DFT results

With r2SCAN, we obtain for TiSn3O8 (R-3, rhombohedral) (remark: doubtful: it includes the strain energy of another functional's geometry) an energy of mixing from SnO2 and TiO2 in the Pa-3 structure of 5.380 meV/atom.